First-principles data

BaCaZnP2 (space group Cmc21), P vacancy, site 4a at 0 0.45 0.51, in the growth that favours it most; r2SCAN+rVV10 with HSE06 band edges (remark: further charges may be stable); formation energy in the +2 charge state with the Fermi level at the valence band maximum: -0.01 eV; formation energy in the +1 charge state with the Fermi level at the valence band maximum: 0.45 eV; formation energy in the 0 charge state with the Fermi level at the valence band maximum: 1.63 eV
tetragonal CeRh2Ge2 (space group I4/mmm, no. 139), (103) facet, terminated by Rh over Ge; r2SCAN; work function: 3.98 eV